1. P15S2 [Pc]: r²SCAN+rVV10 formation energy 0.0 eV/atom
2. Sb4Te [R-3m]: r²SCAN+D4 formation energy 0.0 eV/atom
3. BiLi7Se2 [Ibam]: r²SCANh formation energy -1.1 eV/atom
4. GeSbO3(AsO4) [P21]: r²SCAN+rVV10 formation energy -1.5 eV/atom
5. SrNaTeF [P4/nmm]: r²SCAN+rVV10 formation energy -2.5 eV/atom
6. LiMnCrO4 [P4122]: r²SCANh formation energy -2.3 eV/atom
7. Rb2Te [P-3m1]: r²SCAN+rVV10 formation energy -1.1 eV/atom
8. Mn2Si2O8Te [Cm]: r²SCAN+U formation energy -2.3 eV/atom
9. TiBeN2 [Pnma]: DFT-r2SCAN formation energy -1.4 eV/atom
10. CoGeTeO6 [Cm]: r²SCAN+U formation energy -1.4 eV/atom
11. Ga3O7P [R3m]: DFT-r2SCAN formation energy -2.2 eV/atom
12. gamma′-Ni4N: DFT-r2SCAN formation energy 0.1 eV/atom
13. Zr8PdP4Se8 [R3m]: DFT-r2SCAN formation energy -1.5 eV/atom
14. Ru4Sm3Ge13 [Pm-3n]: DFT-r2SCAN formation energy -0.4 eV/atom
15. W12O35S [P4mm]: DFT-HSE06 formation energy -2.0 eV/atom
16. In2Sc2S [R-3m]: r²SCAN+rVV10 formation energy -1.0 eV/atom
17. Pd5La2Si2 [P4/mmm]: DFT-r2SCAN formation energy -0.9 eV/atom
18. Al2InAs3 [I-4m2]: r²SCAN+rVV10 formation energy -0.5 eV/atom
19. 4H-GaAs: r²SCAN+rVV10 formation energy -0.4 eV/atom; vs experimental value: GaAs (F-43m): formation enthalpy = -17 kcal/mol (298 K)
20. La4O5Te [I-4]: DFT-r2SCAN formation energy -3.4 eV/atom
21. SnPtLu [F-43m]: DFT-r2SCAN formation energy -1.1 eV/atom
22. Ir2SrAs2 [P3_221]: r²SCANh formation energy -0.8 eV/atom
23. Y2ThGeON4 [I4/mcm]: DFT-r2SCAN formation energy -1.8 eV/atom
24. Sc3Zr2PbB8Bi [P3m1]: DFT-r2SCAN formation energy -0.8 eV/atom